Ga2O3, interstitial As (As_i) diffusion, β-phase, q=+5 by RPA+ on HSE06's orbitals (remark: r2SCAN's barrier changed by +0.31 eV from the smaller supercell to the larger, so it may not be converged in the cell's size; In r2SCAN a form with the displaced host atom further from the guest, or the host further rearranged, lies up to 0.4 eV below the lowest compact form; r2SCAN's value in the smaller cell, where this and the later corrections are taken, differs from the larger cell's by 0.31 eV; this method missed its lab check) → E_mig for diffusion along [0 0 1] 1.39 eV
triclinic BaCa2Ge3O9(01-1) surface (space group P-1, #2), terminated by 2 O, with CaO beneath by DFT (r2SCAN) → calculated forbidden gap width at the crystal surface 3.88 eV
RbIn5S8 (space group C2/m), Ba on Rb's site, in the growth that favours it most by r2SCAN with HSE06 band edges → E_form at the VBM (q = +1) -1.18 eV, E_form at the VBM (q = 0) 1.14 eV
HgCd2Te3 (space group Cc), (33-1) surface, ending in HgCd2Te3 over HgCd2Te3, from the bulk band edges by r2SCAN+rVV10 → ionization potential 5.35 eV
cubic ordered Cd0.75Zn0.25S (space group P-43m, #215), H_i, optimal growth conditions for forming the defect by r2SCAN with HSE06 band edges → E_form at the VBM (q = +1) 0.11 eV, E_form at the VBM (q = -1) 4.26 eV
monoclinic Sb2Te5(20-1) surface (space group C2/m, #12), Te-terminated, with Te and Sb beneath, from the bulk band edges by r2SCAN+rVV10 → E_vac − E_CBM 4.41 eV
monoclinic Ag5Hg4P8Cl5(001) surface (space group C2/m, #12), terminated by a half layer of Ag, with 2 Cl beneath by DFT (r2SCAN) → scalar surface stress ½ Tr f (positive if tensile) 0.3 N/m
monoclinic Pr4Ga2O9 (space group P21/c, #14), Mg_Ga, site multiplicity 4, Wyckoff letter e, coordinates 0.15 0.19 0.62 by hybrid DFT (HSE06) (remark: 4f levels left out) → transition level ε(+/2+) measured from the VBM 0.39 eV, transition level ε(+/2+) measured down from the CBM 4.76 eV, transition level ε(-/+) measured from the VBM 0.97 eV, transition level ε(-/+) measured down from the CBM 4.18 eV
Ti2InC MAX phase, V_Ti⁰, in the titanium-rich limit by DFT (r2SCAN) → formation enthalpy 5.06 eV
C14H10HgN6S2 (space group C2/c), (20-1) surface, ending in H (out of CH2) over H (out of CH), half a plane of C, half a plane of C, HN, half a plane of C, half a plane of C, CHNS, C (out of CH), CH (out of CH2), 2 N, CH2, CH, H (out of CHNS) and 2 C, from the bulk band edges by hybrid DFT (HSE06) → E_vac − E_CBM 3.88 eV
monoclinic Cu2HfTe3 (space group C2/m, #12), Cu_Hf, optimal growth conditions for forming the defect by r2SCAN with HSE06 band edges → E_form at the VBM (q = -1) 1.33 eV, E_form at the VBM (q = -3) 2.03 eV
AgGaGeSe4 (space group I-4), (001) surface, ending in Ge over 2 Se, from the bulk band edges by r2SCAN+rVV10 → E_vac − E_CBM 4.06 eV
Mn2CrSbO6 (space group P21/c), (001) surface, ending in half a plane of Mn2O2 over 2 O by r2SCAN+U → calculated forbidden gap width at the crystal surface 1.17 eV
celsian-type BaAl2Ge2O8, Al_Ge, 8f (0.14, 0.07, 0.89) by hybrid DFT (HSE06) → transition level ε(-/0) measured from the VBM 1.55 eV, transition level ε(-/0) measured down from the CBM 4.38 eV
rhombohedral KPO2NH(11-20) surface (space group R-3, #148), K-terminated, with O beneath, from the bulk band edges by hybrid DFT (HSE06) → ionization potential 6.83 eV
cubic diamond (C), As_C–B_C center by hybrid DFT (HSE06) → binding energy of the complex (isolated defects minus complex) for As_C⁺ + B_C⁻ ⇌ (As_C–B_C)⁰ 0.97 eV
orthorhombic Sr2TbAlSe5 (space group Cmc21, #36), Zr_Tb by DD-RSH-CAM (remark: further charges may be stable; 4f levels left out) → transition level ε(0/+) measured from the VBM 2.23 eV, transition level ε(0/+) measured down from the CBM 0.67 eV
AgGaTe1.8S0.2 (space group I-42d), random alloy by hybrid DFT (HSE06) → calculated band gap 1.25 eV
monoclinic Mo3Al8 (space group C2/m, #12) by DFT (r2SCAN) → enthalpy of formation -0.37 eV atom⁻¹
rhombohedral ordered ZnTe0.5Se0.5 (space group R3m, #160), F_Se, optimal growth conditions for forming the defect by r2SCAN+rVV10 with HSE06 band edges → formation energy with the Fermi level at midgap 1.39 eV
hexagonal Mg3Ir(0001) surface (space group P63cm, #185), terminated by 3 Mg, with 2 Mg beneath by DFT (r2SCAN) → workfunction 3.30 eV
CaCu5-type ThFe5(0001) surface, terminated by 3 Fe, with ThFe2 beneath by DFT (r2SCAN) → workfunction 4.18 eV
cubic Ca3Zn3Te2O12 (space group Ia-3d, #230), V_O by hybrid DFT (HSE06) (remark: further charges may be stable) → transition level ε(+/2+) measured from the VBM 2.08 eV, transition level ε(+/2+) measured down from the CBM 2.15 eV, transition level ε(0/+) measured from the VBM 2.22 eV, transition level ε(0/+) measured down from the CBM 2.01 eV
hexagonal SrCuSb (space group P63/mmc, #194), V_Sb, optimal growth conditions for forming the defect by r2SCAN+rVV10 with HSE06 band edges (remark: further charges may be stable) → E_form at the VBM (q = +2) 3.97 eV, E_form at the VBM (q = +1) 3.06 eV, E_form at the VBM (q = 0) 3.44 eV
rhombohedral MgIr3Si7 (space group R-3c, #167), V_Si⁰, 36f site at (0.01, 0.2, 0.14), Si-rich conditions by DFT (r2SCAN) → formation enthalpy 1.96 eV
rhombohedral ZnAlSbTe(11-20) surface (space group R3m, #160), ZnAlSbTe-terminated, with ZnAlSbTe beneath by r2SCAN+rVV10 → surface relaxation Δz of the outer Zn atoms (relative to the slab center, outward positive) -0.55 angstrom, surface relaxation Δz of the outer Sb atoms (relative to the slab center, outward positive) 0.33 angstrom, surface relaxation Δz of the outer Al atoms (relative to the slab center, outward positive) -0.55 angstrom, surface relaxation Δz of the outer Te atoms (relative to the slab center, outward positive) 0.12 angstrom
triclinic RbY(SeO3)Cl2(001) surface (space group P-1, #2), Rb-terminated, with Cl, Cl, Se, O and O beneath by DFT (r2SCAN) → surface energy 0.11 J/m²
trigonal SrCa2Se3 (space group P-3m1, #164), V_Se, Wyckoff 1b, (x, y, z) = (0, 0, 0.5) by r2SCAN+rVV10 with HSE06 band edges (remark: further charges may be stable) → no. of unpaired electrons for defect charge +2 0.00, no. of unpaired electrons for defect charge +1 1, no. of unpaired electrons for defect charge 0 0.00
Cu2Zn0.5Mg0.5SiS4 (space group Pmn21, #31), random-alloy phase by DFT (r2SCAN) → enthalpy of formation -0.76 eV atom⁻¹
Si-I, Cl_Si, optimal growth conditions for forming the defect by r2SCAN with HSE06 band edges → E_form at the VBM (q = +3) 3.79 eV, E_form at the VBM (q = +2) 3.42 eV, E_form at the VBM (q = 0) 4.40 eV, E_form at the VBM (q = -1) 5.69 eV, E_form at the VBM (q = -2) 7.05 eV, E_form at the VBM (q = -3) 8.67 eV
Cu0.125Zn0.875WO4 (space group P2/c, #13), random-alloy phase by hybrid DFT (HSE06) → calculated band gap 3.43 eV
TiO2 (space group P42/mnm), Au migration by the interstitial mechanism, rutile, charge +3 by DFT (r2SCAN) (remark: The test that the top is a first-order saddle didn't settle) → migration barrier height along [0 0 1] 0.87 eV, three-dimensional diffusion barrier (upper limit) 1.12 eV